gaseous Cu2(iPr-amd)2 in the saturated vapor over solid Cu2(iPr-amd)2, molecular crystal, space group C2/c, 4 formula units per primitive cell by rev-vdW-DF2 (remark: this method missed its lab check on differences between like compounds; melting and decomposition are ignored; this method overstates metal-organics' vapor pressures, on average over tenfold; a very soft mode may overstate the entropy and pressure; this functional's sublimation energies depend on the pseudopotentials) -> vapor mole fraction yi at P_sat = 1 Torr 1
gaseous CuC5F3H9O5P in the saturated vapor over solid Cu4(C3H9O3P)4(O2CCF3)4 (C3H9O3P has SMILES COP(OC)OC), molecular crystal, space group P-1, 2 formula units per primitive cell, an ordered model of a disordered crystal by r2SCAN+rVV10//rev-vdW-DF2 (remark: the same calculation in rev-vdW-DF2 missed its lab check on differences between like compounds; melting and decomposition are ignored; a very soft mode may overstate the entropy and pressure) -> vapor mole fraction yi at P_sat = 1 Torr 1
gaseous Ta4F20 in the saturated vapor over solid Ta4F20, molecular crystal, space group C2/m, 1 formula unit per primitive cell by r2SCAN-D4//rev-vdW-DF2 (remark: the same calculation in rev-vdW-DF2 missed its lab check on differences between like compounds; melting and decomposition are ignored; a very soft mode may overstate the entropy and pressure) -> vapor mole fraction yi at P_sat = 1 Torr 1
gaseous AlC4H13N2 in the saturated vapor over solid Al2(C2H7N2)2(Me)4 (C2H7N2 has SMILES CN(C)[NH-]), molecular crystal, space group P-1, 1 formula unit per primitive cell, hypothetical packing copied from the Ga analogue by r2SCAN+rVV10//rev-vdW-DF2 (remark: the same calculation in rev-vdW-DF2 missed its lab check on differences between like compounds; melting and decomposition are ignored; a very soft mode may overstate the entropy and pressure) -> vapor mole fraction yi at P_sat = 1 Torr 2.8e-09